gaseous Rh(NO), name: nitrosylrhodium by binary-encounter-Bethe (BEB) theory on G0W0 levels//ωB97X-D3(BJ) (remark: not checked against measurements) => total electron-impact ionization cross section at 50 eV 10.6 Å², total electron-impact ionization cross section at 70 eV 11.2 Å², total electron-impact ionization cross section at 100 eV 11.0 Å², total electron-impact ionization cross section at 200 eV 9.08 Å², total electron-impact ionization cross section at 500 eV 5.55 Å², total electron-impact ionization cross section at 1000 eV 3.41 Å²
RhCl(CO)2 + In(CH3)3 → Rh(CH3)(CO)2 + In(CH3)2Cl (gas-phase ligand exchange) by PW6B95-D3(BJ)//ωB97X-D3(BJ) (remark: not checked against measurements) => reaction enthalpy at 298 K -24.6 kJ/mol
Al(CH3)2Cl* → Al(CH3)Cl* + CH3* on CH3-precovered (7.5 nm⁻²) Al/Ni-terminated NiAl(110), cell cross-section 0.94 nm^2 by RPBE//rev-vdW-DF2 (remark: the layer has a lower arrangement that the search missed; the barrier may be far too high, as the path may not begin at the reactant's lowest pose; the saddle has no imaginary mode on a rigid slab; the layer rearranges into a higher form than its reference, and a lower one may exist; it binds differently on the clean surface) => energy of the transition state less that on the clean surface, both relative to the gas 2.40 eV
cubic ZnS, point defect Va_Zn, total magnetic moment 1 μB for q = +1 and 0 μB for q = 0 by HISS (remark: such values missed their lab check) => emission width at 0 K (electron capture at charge +1) 0.27 eV
Ge(100)-(2×1)-H with singly H-terminated dimer atoms, reaction Ge-H* + AlMe3 → Ge-Me* + AlHMe2 (ligand's swap with surface hydrogen), periodic surface cell, 1.28 nm² by RPBE//r2SCAN+rVV10 (remark: not checked against measurements) => activation barrier (from the adsorbed state) 1.03 eV, transition-state energy (relative to the separated reactants) 1.32 eV, reverse barrier (from the adsorbed products) 0.78 eV, overall barrier (largest rise from any state to a later one, desorption included) 1.32 eV
HfZrO4 in No. 7, (C_O + Ti_Hf) complex, polar orthorhombic phase, Hf and Zr in alternate (001) planes, charge +1, spin 1/2, on the O site with 2 Hf and 1 Zr at a mean 2.11 Å, about C1 symmetry, nucleus: O with 2 Zr at 2.00 to 2.08 Å and 1 Ti at 2.33 Å, 2.64 Å from the atom with the most spin by hybrid DFT (HSE06) (remark: this charge is never the stable one; the sign means little, as η is near 1) => quadrupole coupling eQVzz/h of ¹⁷O -1.48 MHz, field-gradient asymmetry η 0.91
restructured α-cristobalite-phase SiO2(101) with NH2 present, after adsorbing 3.7 HCl per square nanometre, 1.63 nm^2 surface supercell by RPBE//r2SCAN+rVV10 (remark: the surface is metastable, as it has a lower form) => shift of the vacuum level from the unmodified surface (against the potential deep in the slab) 1.76 eV
α-quartz GeO2, point defect Mo_i, in the most stable geometry along its diffusion pathway by DFT (r2SCAN) (remark: a rival form or path lies close; not checked against measurements) => relaxation volume (charge +2, Fermi level at the valence band top) 24.3 Å³, relaxation volume (charge +2, Fermi level at the conduction band bottom) 37.6 Å³
C on O's site with added H near the interface of amorphous Al2O3 on bixbyite In2O3(001), 6.2 Å into the bixbyite In2O3 from interface 1 by hybrid DFT (HSE06) (remark: one site in one model; a nearby site is lower; a lower state of another sort isn't counted; includes a wider rearrangement of the stack; an unsure charge correction; not checked against measurements) => binding energy (positive if bound) relative to a free H atom (charge +4 before and after) 1.78 eV
borosilicate glass (Si30B8O72 model, Si:B = 15:4), reaction Si-O + NH3 → Si-NH2 + H-O of one molecule with one Si-O bond, representative scissile bond of 1.61 Å, attacked Si center 4-fold coordinated by O, departing O 2-fold by Si with a bond angle of 153° by PBE0-D3(BJ) on r2SCAN+rVV10 geometries (remark: not checked against measurements; the glass is a bond-switching model; other bonds change too) => energy of the molecule beside the bond before it reacts (relative to the free gas and the empty glass) -0.68 eV
InAl3P4 in No. 215, point defect Br_P, chemically ordered alloy by hybrid DFT (HSE06) (remark: may be too deep; a charge may not be stable; the host's gap may be too narrow; a less sure level) => transition level above valence band (+2/+1) 1.91 eV, transition level below conduction band (+2/+1) 0.49 eV, transition level above valence band (+1/0) 1.99 eV, transition level below conduction band (+1/0) 0.42 eV
Mo2C in Pbcn, cleavage on the (010) plane, ζ-Fe2N-type structure, axes a < c < b, cut between atomic planes 1.54 Å apart, with Mo and C outermost on both sides by DFT (r2SCAN) (remark: r2SCAN probably overstates the clean faces' magnetism) => largest atomic magnetic moment (at a rigid opening of 1.9 Å) 0.22 μB, largest atomic magnetic moment (at a rigid opening of 2.6 Å) 0.34 μB, largest atomic magnetic moment (at a rigid opening of 3.6 Å) 0.40 μB, largest atomic magnetic moment (rigidly separated, far apart) 0.48 μB
Mg-doped tetragonal (P42/nmc) Hf0.75Zr0.25O2 with Mg on 3.12% of cation sites and compensating vacancies on 1.56% of O sites, fully relaxed, single Hf23Zr8MgO63 SQS by HSE06 on r2SCAN+rVV10 geometries (remark: not checked against measurements) => computed band gap (counting any defect levels) 5.90 eV
monoclinic HfO2, (Ca_Hf + Ti_Hf) complex, charge -1, spin 1/2, about C1 symmetry, nucleus: Ca with 7 O at 2.19 to 2.53 Å, part of the defect, 4.51 Å from the atom with the most spin by PBEsol on HSE06 geometries (remark: this charge is never the stable one; the isotropic part lacks core polarization) => isotropic ⁴³Ca hyperfine coupling a -3.48 MHz, axial ⁴³Ca hyperfine coupling b (A∥ = a + 2b) -0.94 MHz
BN in No. 216, (C_N + Va_B) complex, q = -1, near-C_3v geometry by RPBE at r2SCAN's lattice => mean distance from C to 3 B neighbours (for the defect's C) 1.552 Å
crystalline GaAlAs2 (P-4m2) with 6.8×10²⁰ cm⁻³ of S impurities at 3.12% As-site occupancy, ordered alloy phase, periodic dopants in the neutral charge state, lattice vectors of the r2SCAN-relaxed undoped host by DFT (r2SCAN) (remark: not checked against measurements) => change from spin-orbit coupling in the Fermi level's depth in the band (undoped host with as many electrons in rigid bands) -0.001 eV
Ti2AlN in No. 194, F bound to the Al vacancy, F coordinated by 3 Ti by DFT (r2SCAN) => Bader charge of F -0.83 e, Bader volume of F 11.1 Å³
reaction HCOOH* → HCO* + OH* on Ru(0001) precovered with 1.3 hfac per nm², 1.59 nm² cell, hfac: hexafluoroacetylacetonate by harmonic transition-state theory on r2SCAN+rVV10//rev-vdW-DF2 (remark: the same calculation in rev-vdW-DF2 missed its lab check on clean surfaces' barriers; any barrier to entering the layer is left out) => log10 of the reaction probability per collision from the gas (300 °C, if the layer doesn't block it) 0.0
reactant complex of the gas-phase ligand exchange W((CH3)3CN)2(N(CH3)2)2 + BH3 → WH((CH3)3CN)2(N(CH3)2) + BH2N(CH3)2, 2S+1 = 1 by PBE0-D3(BJ)//ωB97X-D3(BJ) (remark: not checked against measurements) => enthalpy at 298 K relative to the separated reactants -177.5 kJ/mol
zircon-type ZrSiO4, point defect As_i by DD-RSH-CAM (remark: a lower state may be missing; a charge may not be stable; the carriers may be the host's own; this method missed its lab check) => lowest stable charge -4 e
In(CH3)3···HN(CH3)2 reactant complex on the gas-phase protonolysis pathway to In(N(CH3)2)(CH3)2 + CH4, 2S+1 = 1 by ωB97X-D3(BJ) => entropy at 298 K and 1 bar relative to the separated reactants -170.3 J/(mol K), total Hirshfeld charge on the first reactant's atoms -0.25 e
ZB GaAs, (Si_As + Va_As) complex, charge -1, spin 1/2, about C1 symmetry, nucleus: Si with 4 Ga at 2.35 to 2.41 Å, part of the defect, 4.6 Å from the atom with the most spin by hybrid DFT (HSE06) (remark: this charge is never the stable one; the isotropic part lacks core polarization) => principal ²⁹Si hyperfine value (smallest in size) -0.54 MHz, principal ²⁹Si hyperfine value (middle in size) 0.64 MHz, principal ²⁹Si hyperfine value (largest in size) 0.65 MHz
ZnO(10-10) (wurtzite), fluorinated, 11.9 F per square nanometre, surface Zn atom (bonded to O and 2 F, and to 2 F of the adsorbate; 2.7 Å below the adsorbate-free surface's top heavy atom) beside reacted F2 (split into 2 × F (on Zn)), θ = 0.75 nm⁻² by HSE06 ΔSCF on r2SCAN+rVV10 geometries (remark: its lab check passed, but had no case like this; the surface is metastable, as it has a lower form; its calibration, in a metal, may not carry over; other products may be lower) => core-level Zn 2p3/2 binding energy (from the vacuum level of the adsorbate-free surface, calibrated to one measured line) 1029.29 eV
reaction Ni(EtCp)2(g) + 14 NH3(g) → Ni(s) + 14 HCN(g) + 23 H2(g) by rev-vdW-DF2 (remark: this method missed its lab check, putting depositions too far uphill) => electronic reaction energy 29.83 eV, reaction free energy with each gas at 1 bar (200 °C) 10.54 eV, reaction free energy with each gas at 1 bar (300 °C) 7.63 eV, reaction free energy with each gas at 1 bar (400 °C) 4.66 eV